First-principles data

[PBEsol] AgMo [Amm2] (remark: without LO-TO splitting): highest-frequency Γ mode without LO–TO splitting = 231 cm⁻¹
[r2SCAN] HgRh₂Nb [I4/mmm], +2% biaxial strain in the (001) plane, other dimensions held (remark: without LO-TO splitting): highest-frequency Γ mode without LO–TO splitting = 167 cm⁻¹
[r2SCAN] ordered Sc₀.₆₂₅Al₀.₃₇₅N [P4mm] (remark: without LO-TO splitting): highest-frequency Γ mode without LO–TO splitting = 798 cm⁻¹
[rVV10] Ti2PtS4Se2 [P3m1] (remark: without LO-TO splitting): highest-frequency Γ mode without LO–TO splitting = 339 cm⁻¹
[SG4] SnLi₂Se₃ [Imm2] (remark: without LO-TO splitting): highest-frequency Γ mode without LO–TO splitting = 362 cm⁻¹
[r2SCAN] PdCo₂FeN [P4/mmm], +2.25% shear strain between [110] and [001] (remark: without LO-TO splitting): highest-frequency Γ mode without LO–TO splitting = 661 cm⁻¹
[PBEsol] Zn3Ir [I4/mmm] (remark: without LO-TO splitting): highest-frequency Γ mode without LO–TO splitting = 209 cm⁻¹
[r2SCAN+rVV10] Ni5AsTe2 [I4/mmm] (remark: without LO-TO splitting): highest-frequency Γ mode without LO–TO splitting = 288 cm⁻¹
[r2SCAN] GaIn₃B₂Sb₆ [P3m1] (remark: without LO-TO splitting): highest-frequency Γ mode without LO–TO splitting = 568 cm⁻¹
[PBEsol] AuCs₂As [Cmcm], -1.5% biaxial strain in the (001) plane (remark: without LO-TO splitting): highest-frequency Γ mode without LO–TO splitting = 207 cm⁻¹
[PET-OMAD-S (machine-learned potential)] BiScS3 [P21/m] (remark: without LO-TO splitting): highest-frequency Γ mode without LO–TO splitting = 339 cm⁻¹
[PBEsol] ZnAu₂LaSi [I4̄m2] (remark: without LO-TO splitting): highest-frequency Γ mode without LO–TO splitting = 273 cm⁻¹
[HSE06] ordered Cd₀.₈Hg₀.₂S [R3m], at 8 GPa (remark: without LO-TO splitting): highest-frequency Γ mode without LO–TO splitting = 341 cm⁻¹
[PET-OMAD-S (machine-learned potential)] SnNi₃ [P6₃/mmc] (remark: without LO-TO splitting): highest-frequency Γ mode without LO–TO splitting = 272 cm⁻¹
[HSE06] ordered Sc₀.₅Ga₀.₅N [Cm], +2% uniaxial strain along [010] (remark: without LO-TO splitting): highest-frequency Γ mode without LO–TO splitting = 708 cm⁻¹
[r2SCAN] Pt₃Zr₅ [P4̄m2] (remark: without LO-TO splitting): highest-frequency Γ mode without LO–TO splitting = 276 cm⁻¹